DFT results

dinickel germanide (Ni2Ge) (#194), using the Pt2Ge cell parameters / GGA-PBEsol / mean NN distance: 2.564 Å / mean distance between the Ni site and its first-shell neighbors: 2.791 Å
VSnAs2Cl2 (#10) / DFT-LDA / density of states within about 0.2 eV of the Fermi energy: 0.573 states/eV per atom / spin polarisation near the Fermi level: 30.29 % / maximum site-projected spin moment: 0.515 μB